Q: What does HSE06-D3(BJ)//r2SCAN+rVV10 give for the reaction SiH2(NEt2)2 → SiH2(NEt2)* + NEt2* (dissociative adsorption) on bare siloxane-terminated α-quartz SiO2(0001) (1.44 nm² surface cell) (remark: r2SCAN+rVV10 missed its lab check on barriers; may be largely strain; the saddle may be that of another motion)?
A: The activation energy from the adsorbed state is 3.75 eV, the energy of the transition state with respect to the infinitely separated reactants is 3.04 eV and the effective activation barrier E_eff (maximum height of any state above any preceding state) is 3.75 eV.